Simulation summary

Q: What does DFT (r2SCAN) give for a neutral N vacancy in Hf6In2N in P-3m1 (N-rich)?
A: The E_f is 3.9 eV.

Task: estimate the DFT (r2SCAN) result for Cu₁₉Sn₁₆ (111) in No. 1.
Answer: surface energy γ 0.9 J m⁻²

Q: What does DFT (r2SCAN) give for Hg₂ZnO₃ in No. 36?
A: The bulk modulus K is 109 GPa.

Task: estimate the r2SCAN+rVV10 result for Tl₃NbTe₄ (100) in No. 217.
Answer: surface energy γ 0.3 J m⁻²